First-principles data

compound & space group & theory & result \\
\hline
Ag₂Au₂Sn & Cm & r²SCAN & average distance d_avg from Ag to the 12 nearest atoms 2.975 angstrom; average distance d_avg from Au to the 12 nearest atoms 2.972 angstrom \\
CuAg7Ge & Imm2 & r²SCAN & average distance d_avg from Ag to the 12 nearest atoms 2.872 angstrom \\